Ti5S2Se6Te2 (P3m1), +1% biaxial strain in the (0001) plane / r2SCAN+rVV10 / cell length a 3.591 Å / c-axis lattice parameter 30.76 Å / theoretical density 4.992 g/cm^3 / mean nearest-neighbor separation 2.549 Å / shortest Se nearest-neighbour distance 2.519 Å / distance from selenium to the furthest atom in its first coordination sphere 2.585 Å